First-principles data

We ran rev-vdW-DF2 on r²SCAN+rVV10 geometries on one Rh atom on free-standing pristine monolayer 1H-MoS2, at 6% biaxial tension (remark: not checked against measurements; a trap on the path costs more to leave) and found that its barrier to pass through the sheet from where it lands is 1.16 eV. We ran HSE06 on r²SCAN geometries on an In atom (bonded to 4 O; 3.59 Å from the defect) at an O vacancy holding one H (charge +1; as H on metal; the missing O was bonded to 2 In and 1 Ga; nearest metals Ga at 1.7 Å, In at 2.1 Å, Zn at 3.3 Å, In at 3.4 Å and In at 3.6 Å) in InGaZnO4 (amorphous, low density, 4.75 g/cm³) (remark: such values missed their lab check, which had only other elements; a learned potential made the glass; includes a lasting rearrangement of the glass) and found that its quadrupole coupling C_Q of ¹¹⁵In is -207 MHz. When a single Ru adatom on bare β-Si3N4(0001) (unreacted with the surface) is calculated with r²SCAN+rVV10 (remark: this method missed its lab check; the surface is metastable, as it has a lower form), the binding energy against the free atom (positive if bound) is 5.32 eV. When a N interstitial defect (N_i) in wurtzite ZnO (P63mc, hexagonal) (net spin 2 μB at charge +1 and 1 μB at charge 0) is calculated with DD-r²SCAN + one-dimensional multiphonon theory with HSE06 coupling (remark: such values missed their lab check badly, and real capture can be far faster), the direct multiphonon capture cross-section at 300 K (hole capture at charge 0) is 2.1e-20 cm². We ran HSE06 on a Mo interstitial defect (Mo_i) in fluorite CaF2 (remark: this charge state isn't settled) and found that its distance from the Mo atom to its nearest neighbour, F (charge -1) is 2.26 Å and its distance from the Mo atom to its nearest neighbour, F (charge -2) is 2.29 Å. We ran rev-vdW-DF2 on an adlayer of atomic H on Al-terminated NiAl(100) (1.0 nm² cell) (remark: not checked against measurements) and found that its mean formation energy per adsorbate (1.0 per nm², against H2(g)) is -0.52 eV, its mean formation energy per adsorbate (4.0 per nm², against H2(g)) is -0.47 eV, its mean formation energy per adsorbate (6.0 per nm², against H2(g)) is -0.43 eV, its mean formation energy per adsorbate (8.0 per nm², against H2(g)) is -0.38 eV, its mean formation energy per adsorbate (10.0 per nm², against H2(g)) is -0.34 eV and its mean formation energy per adsorbate (12.1 per nm², against H2(g)) is -0.29 eV. When the AlCl3 adsorbate on the Al/Sc-terminated Al3Sc(111) facet is calculated with detailed balance with unit sticking on RPBE//rev-vdW-DF2 (remark: the same calculation in rev-vdW-DF2 missed its lab check on binding energies), the log10 of the desorption rate constant in s⁻¹ (200 °C) is 7.0, the log10 of the desorption rate constant in s⁻¹ (300 °C) is 8.4 and the log10 of the desorption rate constant in s⁻¹ (400 °C) is 9.5. We ran transition-state theory on rev-vdW-DF2//r²SCAN+rVV10 on the reaction O-H* + TiCl4 → O-TiCl3* + HCl on model native oxide of Cu: Cu2O(100), bridging OH coverage 5.6 per nm² (1.43 nm² cell, gas at 10 Pa) (remark: this method missed its lab check on sticking probabilities; other bonds change too; with estimated vibrations) and found that its log10 of the reverse rate constant in s⁻¹ (250 °C) is 5.2.